Calculated properties

When a nanosheet of 2H graphite (C) (3 monolayers) is calculated with r2SCAN+rVV10, the cleavage energy is 0.41 J m⁻².
We ran SevenNet-0 (machine-learned potential) on substitutional F on the O site (F_O) (next to 3 Cd and 1 Sn) in inverse spinel Cd2SnO4 [Imma] (1 in every 16 substituted) and found that its substitutional energy is -0.97 eV.